First-principles data

r2SCAN (VASP, relaxed) gives substitutional Ga on Ge site 3 of plane 4, with 2 Ge and 2 Si nearest neighbors, in sample 1 of an amorphous Ti0.50(Si,Ge)0.50 contact to Si0.5Ge0.5 a segregation energy from the bulk of -0.263 eV, a shift of the electron barrier of 0.799 eV and a volume added by the dopant of -0.392 Å³.
PET-MAD (a learned potential, unrelaxed) predicts that As replacing Si in atomic plane 2 of the interface between amorphous Ti0.50Si0.50 and Si (site 1, coordinated to 1 Ti and 4 Si, wide sample 1) has a segregation energy from the bulk of 0.24 eV.
HSE06 with spin–orbit coupling (our DFT code) predicts that the In_Si impurity at film site 10 in wide sample 10 of the Si/a-Ti0.50Si0.50 interface (local coordination 4 Ti + 3 Si) has a segregation energy from the bulk of -1.72 eV and a shift of the electron barrier of -0.0469 eV.
r2SCAN (VASP, relaxed) predicts that a-Ti0.50(Si,Ge)0.50/Si0.5Ge0.5 contact sample 12 with interstitial Al in the film (site 1, neighbors: 1 Ti, 2 Ge, 2 Si) has a segregation energy from the bulk of 0.0691 eV, a shift of the electron barrier of -0.212 eV and a volume added by the dopant of 4.54 Å³.
r2SCAN (VASP, relaxed) gives sample 1 of the contact of amorphous Hf0.50Si0.50 on silicon with Si replaced by B at plane 4, site 2 (4 Si neighbours) a segregation energy from the bulk of -0.359 eV, a shift of the electron barrier of 0.842 eV and a volume added by the dopant of -10.7 Å³.
r2SCAN (VASP, relaxed, spin orbit: False) gives substitutional Sb at Ge site 4 (4 Ge nearest neighbors) in layer 2 of the a-Ti0.50(Si,Ge)0.50/Si0.5Ge0.5 interface (sample 15) a segregation energy from the bulk of -0.968 eV, a shift of the electron barrier of -0.576 eV and a volume added by the dopant of 6.50 Å³.
r2SCAN (VASP, relaxed) predicts that substitutional P on Ge site 3 of plane 3, with 1 Ge and 3 Si nearest neighbors, in sample 4 of an amorphous Ti0.50(Si,Ge)0.50 contact to Si0.5Ge0.5 has a segregation energy from the bulk of -0.734 eV, a shift of the electron barrier of -0.292 eV and a volume added by the dopant of -1.11 Å³.
PET-MAD (a learned potential, unrelaxed) predicts that phosphorus replacing silicon at site 2 (surrounded by 3 Co and 4 Si) in atomic plane 1 of sample 1 of an amorphous Co0.50Si0.50 contact on silicon has a segregation energy from the bulk of -0.057 eV.